DFT results

With DFT-HSE06, we obtain for tetragonal Pt2 Si2 Yb1 in I4/mmm, tetragonal a calculated band-gap energy of 0.0 eV.
With DFT-PBEsol, we obtain for tetragonal Ga2 Sc3 Zn1 in P4/mmm, tetragonal (remark: without LO-TO splitting) a top zone-centre optical mode of 232 cm⁻¹.
Calculations on trigonal Re4 S5 Se3 in P3m1, trigonal with HSE06+D3(BJ) yield a calculated band-gap energy of 0.0 eV.
With DFT-r2SCAN, we obtain for hexagonal Cs1 K1 La2 O4 in P-6m2, hexagonal an average electron effective mass of 0.65 m0.